Calculated properties

Compound  Space group  System  Method  Remark  Result
CuSn₂SbF₈  P4mm  -  PET-MAD-S 1.6 (machine-learned potential)  doubtful: it includes the strain energy of another functional's geometry  E_form -2.10 eV per atom
PbCaTi₂O₆  I4̄2m  -  DFT-r2SCAN  -  minimum optical phonon frequency ω_min at the Γ point (imaginary modes negative) -117.9 cm^-1
ordered Zn₀.₅Hg₀.₅I₂  P4̄m2  uniaxially strained by -2.4% along [100], zero transverse strain  r²SCAN+rVV10  -  elastic strain energy 2.909 meV/atom; tension-positive uniaxial stress -1.054 GPa
MgZn₂SeTe₂  Imm2  biaxially strained by -0.8% in the (001) plane  DFT-PBEsol  -  unit-cell parameter a 4.219 Å; unit cell dimension b 4.252 Å; lattice constant c 18.30 Å; calculated density 4.950 g cm⁻³; average nearest-neighbor distance ⟨dNN⟩ 2.568 Å; shortest Te nearest-neighbour distance 2.613 Å
CuCr₂S₂Te₂  Cm  -  DFT (LDA)  -  magnetic moment per atom 0.72 μB per atom
FePtNi  P3m1  +2% equibiaxial strain in (0001), other strain components zero  DFT-r2SCAN  -  magnetic moment per atom 1.34 μB per atom
MgZnGa₄O₈  F4̄3m  -  PBEsol+D3(BJ)  -  effective mass of electrons 0.24 m_e
WTeMo₂O₁₂  Cm  -  DFT-PBEsol  doubtful  direction-averaged hole mass mh (harmonic mean) 1.569 m_e